First-principles data

| Crystal | Case | Functional | Remark | ν̃_harm [1/cm] | Harmonic wavenumber ν̃ of the deuterated analogue (D instead of H) [1/cm] |
|---|---|---|---|---|---|
| (101)-oriented alpha-cristobalite SiO$_2$ with 4.9 Q3 Si-OH surface sites per nm² | band of the rock of CH3 bonded to Si (the 3rd highest in wavenumber of 3 such; one mode per cell) at the reacting site before the step O-SiMe3* + InMe3 → O-InMe2* + SiMe4 (earlier: SiMe3(NMe2) binds at O-H and loses NMe2 as HNMe2), simulation cell of 1.6 nm² | r2SCAN+rVV10 | such values missed their lab check in r2SCAN+rVV10; less sure, as it couples to atoms that were held | 665 | 501 |